DFT results

crystal; space group; system; theory; remark; result
amorphous In-Ga-Zn-O (In:Ga:Zn = 1:4:1); -; "O atom (of a hydroxyl; neighbours Zn at 2.01 Å (which has 4 O), Ga at 2.01 Å (5 O); H at 0.966 Å; 0.97 Å from the defect) at interstitial H (charge +1; as a hydroxyl; nearest metals Ga at 2.4 Å, Ga at 2.4 Å, Zn at 2.4 Å, Ga at 2.8 Å and Zn at 3.1 Å)"; r²SCAN with half a core hole; "such values missed their lab check; a learned potential made the glass"; "change in oxygen K-edge X-ray absorption onset energy from that of the same atom without the defect 2.30 eV; O K-edge XAS centroid shift vs. the same atom in the defect-free structure 1.51 eV"
AlN; -; Y_{Al}–Zr_{Al}, charge 0, spin 1/2, about Cs symmetry, nucleus: Zr with 5 N at 2.05 to 2.72 Å, part of the defect and with the most spin; r²SCAN on HSE06 geometries; "not checked against measurements; the sign means little, as η is near 1"; ⁹¹Zr quadrupole coupling constant C_Q 11.9 MHz
hydroxylated rutile SnO2(110) with surface densities of 4.7 terminal and 4.7 bridging OH per nm²; -; "surface O atom (bonded to H and Sn, and to Ga of the adsorbate; donating an H bond to O; 0.1 Å above the adsorbate-free surface's top heavy atom) beside the adsorbed product of the step O-H* + GaEt3 → O-GaEt2* + C2H6, adsorption density 0.78 nm⁻²"; r²SCAN+rVV10; the product may have lower forms; "O–H bond length 0.98 Å; O–Sn bond length 2.09 Å; r(O_surf–Ga_ads) 2.02 Å; H···O distance of the donated hydrogen bond 2.10 Å"
amorphous GeSe2; -; one HF molecule, at one cell's bottleneck, centred 2.61 Å from the nearest atom of the undisturbed glass, closest contact H to Se 2.14 Å, at the transition state; r²SCAN+rVV10; a learned potential made the glass; "QTAIM charge of the molecule -0.10 e; molecular bond distance d_mol 0.961 Å; Δr_max of the host atoms 0.62 Å; host strain energy 0.21 eV"
SiO2(101) (α-cristobalite, 4.9 single silanols/nm²); -; band of the Ga-O stretch of OH bonded to Ga (one mode per cell) at the reacting site after the step Ga-O-H* + HfCl4 → Ga-O-HfCl3* + HCl (earlier: GaMe3 binds at O-H and loses Me as CH4, then H2O replaces the grafted group's Me with OH, releasing CH4 (twice)), computational cell 1.6 nm² in area; r²SCAN+rVV10; the product may have lower forms; "mean internuclear distance r of the bonds taking part in the stretch 1.794 Å; Cartesian interatomic force constant along the bond 19.2 eV/Å²"
MgZnO2 (Pmc21) with H replacing 3.12% of the O atoms, i.e. 1.3×10²¹ H atoms per cm³; -; ordered alloy, periodic array of neutral dopants, site beside 2 Mg and 2 Zn, at the undoped r2SCAN lattice, site symmetry m, no spin-orbit coupling; r²SCAN; "the same calculation in HSE06 missed its lab check; another form is close in energy, and other methods may prefer it"; "computed shift in band-gap energy when the undoped host is given as many electrons, balanced by a uniform positive background charge -0.030 eV; optical bandgap increase of the undoped host with as many excess electrons in a homogeneous neutralizing background 1.085 eV; Drude effective mass of the pure host with as many conduction electrons on a homogeneous positive background 0.505 m₀; unscreened plasma energy ħω_p of the undoped host at the same electron density in jellium 1.90 eV"
GaN; -; F_{N}–Mn_{Ga}, charge -1, spin 5/2, about C1 symmetry, nucleus: Mn with 3 N at 2.04 to 2.09 Å and 1 F at 2.09 Å, part of the defect and with the most spin; r²SCAN on HSE06 geometries; "transition-metal guests' couplings missed their lab check; the orbital term is left out, and may be large"; "isotropic hyperfine constant a of ⁵⁵Mn -54.4 MHz; dipolar part T of the ⁵⁵Mn hyperfine interaction (A∥ = a_iso + 2T) -3.14 MHz"
amorphous In-Ga-Zn-O (In:Ga:Zn = 4:1:1); -; "In atom (bonded to 4 O and 1 H; to 5 O without the defect; 2.14 Å from the defect) at an O vacancy holding two H (charge +2; as one H on metal and a hydroxyl; the missing O was bonded to 3 In; nearest metals In at 2.1 Å, In at 2.1 Å, In at 2.2 Å, In at 3.0 Å and In at 3.5 Å)"; LAK on r²SCAN geometries; "such values missed their lab check, which had only other elements; a learned potential made the glass; the structure isn't a minimum in HSE06"; ¹¹⁵In C_Q 400 MHz
cubic W; Pm-3n, #223; Br diffusing interstitially, exposed to Br2 at 1 bar, extrapolated from infinite dilution, ignoring compound formation; r²SCAN+rVV10 + harmonic transition-state theory on rescaled r²SCAN geometries and vibrations; "not checked against measurements; the small cell strains the saddle, raising its energy"; "log10 P (permeability in atoms/m/s, T = 100 °C) -116.3; log10 P (permeability in atoms/m/s, T = 400 °C) -56.8; log10 P (permeability in atoms/m/s, T = 800 °C) -29.1"
a shorted capacitor of polar (Pca21) Hf0.5Zr0.5O2 (001) between O-ended IrO2(100) electrodes; -; 8 cation planes thick, ordered alloy, rutile IrO2 strained to fit the film, abrupt single-domain model, polarization counted from cubic fluorite, with 1/2 O removed for each outermost cation at its top interface, polarized toward the top interface; TASK on r²SCAN+rVV10 geometries; "not checked against measurements; an electrode reconstructed; the film became distorted at an interface; the reference film became distorted at an interface"; n-type Schottky barrier shift at the top interface with respect to the stoichiometric case -0.05 eV
alpha-Al2O3; -; F_{O}–Hf_{Al}, charge -1, spin 1/2, about C1 symmetry, nucleus: Hf with 5 O at 2.05 to 2.37 Å and 1 F at 2.11 Å, part of the defect and with the most spin; HSE06; "hardly checked against measurements for such a metal; the orbital term is left out, and may be large; the isotropic part lacks core polarization"; "hafnium-177 hyperfine interaction tensor eigenvalue closest to zero -18.9 MHz; hafnium-177 hyperfine interaction tensor eigenvalue with the middle absolute value 19.6 MHz; largest-magnitude principal value of the ¹⁷⁷Hf hyperfine tensor 47.9 MHz"
reaction Si2H6* → 2 SiH3* on Ni-terminated δ-Ni2Si(100) (axes b < a < c) precovered with 5.7 CO per nm²; -; slab area 1.05 × 10⁻¹⁴ cm² per cell; harmonic transition-state theory on RPBE//rev-vdW-DF2; the layer rearranges into a higher form than its reference, and a lower one may exist; "common logarithm of the rate constant of the back reaction in s⁻¹ per site, at 300 °C and unit coverages 0.8; log10(reaction probability per collision from the gas) at 300 °C, site blocking by the layer ignored -8.0"